{"compound": "CaPt2Y", "space_group": "P4/mmm", "system": "neutral antisite Pt on the Y sublattice (PtY), relative to the pure elements, supercell of 32 atoms", "method": "BEEF-vdW", "remark": "doubtful: it includes the strain energy of another functional's geometry", "formation energy [eV]": 2.05}
{"compound": "Ge3Ir4La2Zn", "space_group": "P-4m2", "system": "neutral Ir vacancy defect (VIr) (site 1 of 3), relative to the pure elements, supercell of 30 atoms", "method": "mBEEF", "remark": "doubtful: it includes the strain energy of another functional's geometry", "formation energy [eV]": 1.71}
{"compound": "IrPd3", "space_group": "I4/mmm", "system": "neutral antisite Ir on the Pd sublattice (IrPd) (site 1 of 2), iridium-rich, 32 atoms/cell", "method": "PBEsol", "formation energy [eV]": 0.23}
{"compound": "Hf3Ta2C5", "space_group": "C2/m", "system": "neutral Hf vacancy (site 1 of 2), 30-atom cell, from the pure elements", "method": "PET-MAD-S 1.6 (machine-learned potential)", "formation energy [eV]": 6.61}
{"compound": "AgCuHgGeSe4", "space_group": "I-4", "system": "neutral Ge vacancy, 32-atom cell, from the pure elements", "method": "HSE06", "remark": "doubtful: it includes the strain energy of another functional's geometry", "formation energy [eV]": 4.26}
{"compound": "CsLaTe2", "space_group": "P63/mmc", "system": "neutral Te self-interstitial (Te_i), relative to the pure elements, supercell of 32 atoms", "method": "HSE06", "remark": "doubtful: it includes the strain energy of another functional's geometry", "formation energy [eV]": 1.09}
{"compound": "NaSr2RuO6", "space_group": "P21/c", "system": "neutral Sr-on-Na antisite, 40-atom cell, from the pure elements", "method": "PET-OMat-S (machine-learned potential)", "formation energy [eV]": -2.72}
{"compound": "B2CCaPt2", "space_group": "I4/mmm", "system": "neutral Pt self-interstitial (Pt_i), relative to the pure elements, supercell of 30 atoms", "method": "SOGGA", "remark": "doubtful: it includes the strain energy of another functional's geometry", "formation energy [eV]": 2.58}
{"compound": "Hf2Ni4Sb4Zr", "space_group": "I-42m", "system": "neutral Ni vacancy defect (VNi), relative to the pure elements, supercell of 33 atoms", "method": "HSE06", "remark": "doubtful: it includes the strain energy of another functional's geometry", "formation energy [eV]": 1.68}
{"compound": "GaMg2", "space_group": "R32", "system": "neutral B interstitial defect (B_i), gallium-rich, 24 atoms/cell", "method": "PBEsol", "remark": "doubtful", "formation energy [eV]": 1.32}
{"compound": "Ge2La2NSc2", "space_group": "I4/mmm", "system": "neutral antisite Ge on the Sc sublattice (GeSc), relative to the pure elements, supercell of 35 atoms", "method": "BLYP", "remark": "doubtful: it includes the strain energy of another functional's geometry", "formation energy [eV]": 3.33}
{"compound": "CrN6Ti4V", "space_group": "C2/m", "system": "neutral N self-interstitial (N_i), relative to the pure elements, supercell of 24 atoms", "method": "HSE06", "remark": "doubtful: it includes the strain energy of another functional's geometry", "formation energy [eV]": 4.27}
{"compound": "SrHfO3", "space_group": "R-3c", "system": "neutral Sr-on-Hf antisite, 40-atom cell, from the pure elements", "method": "PET-OMat-S (machine-learned potential)", "formation energy [eV]": 8.75}
{"compound": "Y4Sc2O9", "space_group": "C2/m", "system": "neutral Sc vacancy, 30-atom cell, from the pure elements", "method": "r2SCAN", "formation energy [eV]": 11.26}
{"compound": "CCoZr", "space_group": "P-62m", "system": "neutral Co vacancy defect (VCo), relative to the pure elements, supercell of 27 atoms", "method": "PBEsol", "formation energy [eV]": 0.49}
{"compound": "GaMoNbTi", "space_group": "P4mm", "system": "neutral antisite Nb on the Ti sublattice (NbTi), relative to the pure elements, supercell of 32 atoms", "method": "r2SCAN", "formation energy [eV]": 0.48}
{"compound": "HfMg2O4", "space_group": "Fd-3m", "system": "neutral Hf vacancy defect (VHf), relative to the pure elements, supercell of 28 atoms", "method": "HSE06", "remark": "doubtful: it includes the strain energy of another functional's geometry", "formation energy [eV]": 14.83}
{"compound": "Ta6NbMo", "space_group": "Cmmm", "system": "neutral Nb-on-Ta antisite (next to 8 Ta), 32-atom cell, from the pure elements", "method": "r²SCAN+SOC", "remark": "doubtful: it includes the strain energy of another functional's geometry", "formation energy [eV]": -0.03}
{"compound": "AgPd9Pt2", "space_group": "P4/mmm", "system": "neutral antisite Ag on the Pd sublattice (AgPd) (site 4 of 4), relative to the pure elements, supercell of 24 atoms", "method": "PBEsol", "formation energy [eV]": 0.00}
{"compound": "Pt5S5Se3Te2", "space_group": "P3m1", "system": "neutral antisite Pt on the Se sublattice (PtSe) (site 2 of 3), relative to the pure elements, supercell of 45 atoms", "method": "rev-vdW-DF2", "remark": "doubtful: it includes the strain energy of another functional's geometry", "formation energy [eV]": 0.96}
{"compound": "CdS4Zn3", "space_group": "Cm", "system": "neutral S vacancy defect (VS) (site 3 of 4), relative to the pure elements, supercell of 32 atoms", "method": "HSE06", "formation energy [eV]": 4.16}
{"compound": "GeInLa4", "space_group": "P21/m", "system": "neutral La vacancy defect (VLa) (next to 2 Ge and 1 In), relative to the pure elements, supercell of 24 atoms", "method": "vdW-DF2", "remark": "doubtful: it includes the strain energy of another functional's geometry", "formation energy [eV]": -0.04}
{"compound": "La3Ni8Sn", "space_group": "Cm", "system": "neutral antisite Sn on the Ni sublattice (SnNi) (site 3 of 4), relative to the pure elements, supercell of 36 atoms", "method": "HSE06", "remark": "doubtful: it includes the strain energy of another functional's geometry", "formation energy [eV]": -0.09}
{"compound": "As5Ca8P", "space_group": "I-4", "system": "neutral Ca vacancy defect (VCa) (site 1 of 2), relative to the pure elements, supercell of 28 atoms", "method": "PBEsol", "formation energy [eV]": 2.79}